Calculated properties

Q: What does MS1 give for a two-dimensional structure of HfTa₂SnSe₈ (space group P2/m, no. 10) (2L)?
A: The E_vac − EF is 5.24 eV.

Task: estimate the r2SCAN meta-GGA result for a Bi-on-Mn substitution in Cs₂MnBr₆ (space group Fm3̄m, no. 225) (sublattice concentration 1/4).
Answer: lattice constant a 10.84 angstrom, avg. dopant–NN distance (6 neighbors) 2.777 angstrom and change in average atomic volume 2.349 %